Computed values

At the PET-MAD, anharmonic (SCPH), on a structure that the potential relaxed and DFT didn't level, Ag2 Na4 Se3 (space group No. 71) (temperature: 300) shows a static ω_min in the supercell (SCPH, ML potential, T = 300 K) of -32 cm⁻¹, a static ω of the softest cell-doubling phonon (T = 300 K, SCPH, ML potential) of -27 cm⁻¹, a static-limit frequency of the softest q = 0 optical phonon (if polar) at 300 K from SCPH with a machine-learned force field of -32 cm⁻¹ and an anharmonicity measure σ^A at 300 K (SCPH, MLIP) of 0.67.

According to r²SCAN+rVV10, CaCd2Sb2 (space group P-3m1) has a magnetic moment of 0.00 Bohr magnetons per atom.

According to G0W0@r²SCAN, Cl3 In1 Mg1 (space group No. 160) has a smallest direct quasiparticle gap from G0W0 on top of r2SCAN of 5.66 eV and a lowest direct bandgap relative to the fundamental bandgap (one-shot GW from r2SCAN) of 0.00 eV.

According to linear response in PBEsol, Ba2 Pd1 (space group No. 166) has an electron-phonon coupling constant of 0.12.